At the r²SCAN level, monoclinic ordered Zr0.5Ti0.5V5 (C2/m, no. 12) shows an electronic density of states near the Fermi level (within about 0.4 eV) of 1.573 states/eV per atom and a highest zone-center phonon frequency of the computed cell of 269.5 cm-1.